{"compound": "In2Al", "space_group": "C2/c", "system": "(001) surface, 6.7 Å film", "method": "HISS", "theoretical band gap [eV]": 0.00}
{"compound": "Zn₄Cu₃Ru", "space_group": "P4/mmm", "system": "V_Ru⁰ defect, 32-atom cell", "method": "HISS", "DOS within ~0.4 eV of EF [states/eV per atom]": 0.257}
{"compound": "Pt₅Ru", "space_group": "P4/mmm", "system": "(110)-oriented surface, 7.7 Å film", "method": "HSE06", "vacuum work function [eV]": 5.60}
{"compound": "SnHf₂SSe₅", "space_group": "Cm", "system": "ultrathin sheet, 1 layer", "method": "HISS", "theoretical direct gap Eg,dir [eV]": 1.922}